Computed values

cubic Ag3TaS4 (P-43m, #215), F(S) defect by r²SCAN+rVV10 with HSE06 band edges -> zero phonon line (hole capture at charge 0) 1.66 eV, relaxation energy (hole capture at charge 0) 0.66 eV, mean phonon energy (hole capture at charge 0) 24 meV, lower bound on the Huang Rhys factor (hole capture at charge 0) 27.2, classical barrier to nonradiative capture (hole capture at charge 0) 0.38 eV, emission peak if radiative (hole capture at charge 0) 1.00 eV
SrAlF5 (P21/c), Y on Sr's site, site 4e at 0.26 0.72 0.54, in the growth that favours it most by r²SCAN with HSE06 band edges -> formation energy with Fermi level in mid gap -1.14 eV
K2NiF4-type Ba2ZrO4, (101) facet, a half layer of O termination above Ba, from the bulk band edges by DFT-HSE06 -> electron affinity 0.38 eV
zinc-blende GaP (F-43m) by DFT-r2SCAN -> energy above hull 0.0 meV/atom, cohesive energy 3.64 eV/atom, density 4.13 g/cm³ [expt.: cohesive energy 3.65 eV per atom (zincblende), density 4.138 g/cm³ (zinc blende)]
triclinic TlRe3Se4Cl2 (P-1, #2), H(i) defect by DFT-HSE06 -> transition level above valence band (+1/-1) 1.41 eV, transition level below conduction band (+1/-1) 0.78 eV
monoclinic HfZrO4 (Pc, #7), Y(Zr)-Mg(Hf), an ordered alloy by DFT-HSE06 (remark: the host may rearrange around Mg_Hf–Y_Zr(+1); the host may rearrange around Mg_Hf–Y_Zr(0)) -> transition level above valence band (+1/0) 0.63 eV, transition level below conduction band (+1/0) 4.96 eV
monoclinic C4H14CdCl4N2 (P2_1/c, #14), (011) facet, HCl termination above H, from the bulk band edges by DFT-HSE06 -> electron affinity 2.24 eV
geversite (PtSb2), (100) facet, Sb termination above Pt by DFT-r2SCAN -> work function 4.71 eV
anatase (TiO2), V(Ti) defect by DFT-HSE06 -> net spin moment (charge -4) 0 μB
monoclinic BaSn(PO4)2 (C2/m, #12), V(O)^{0} defect, site 4i at 0.24 0 0.56, O-rich by DFT-r2SCAN -> defect formation energy 4.20 eV
Sr2ZrTiO6 (I4/m), (001) surface, ending in ZrTiO4 over Sr2O2, from the bulk band edges by DFT-r2SCAN -> electron affinity 2.87 eV
MgCdTe2 (Cm), In on Cd's site, site 2a at 0.75 0 0.25, in the growth that favours it most by r²SCAN+rVV10 with HSE06 band edges -> formation energy with Fermi level at valence band top (charge +1) -1.03 eV, formation energy with Fermi level at valence band top (charge -1) 2.96 eV
monoclinic Cu2Al2Te3Se (C2, #5), N(Se) defect, in the growth that favours it most by r²SCAN+rVV10 with HSE06 band edges -> formation energy with Fermi level in mid gap 1.96 eV
CsCl-type RhBe, (110) facet, RhBe termination above RhBe by DFT-r2SCAN -> outer atoms move out from slab middle (Rh) 0.01 Å, outer atoms move out from slab middle (Be) -0.15 Å
monoclinic Ti5MoC6 (C2/m, #12), (010) facet, Ti2C2 termination above TiMoC2 by DFT-r2SCAN -> surface energy 3.59 J/m²
boron carbide (B13C2), (10-11) facet, a half layer of B termination above C by DFT-r2SCAN -> outer atoms move out from slab middle (B) -0.18 Å